1. unsupported (101) thin film of polar orthorhombic HfO2 (space group Pmn21) with a thickness of 6 metal-atom layers, indexed on a 3.4 × 5.1 × 3.8 Å cell, with 1 H2O taken up on each face per 26 Å² cell, faces named by its polarization as cut: r2SCAN+rVV10 (remark: not checked against measurements; the film left that phase as it relaxed, and what it became depends on the search) distance between cation planes 1 and 2, counting from the positively polarised side 2.609 angstrom, distance between cation planes 2 and 3, counting from the positively polarised side 2.601 angstrom, distance between cation planes 3 and 4, counting from the positively polarised side 2.593 angstrom, distance between cation planes 4 and 5, counting from the positively polarised side 2.595 angstrom, distance between cation planes 5 and 6, counting from the positively polarised side 2.581 angstrom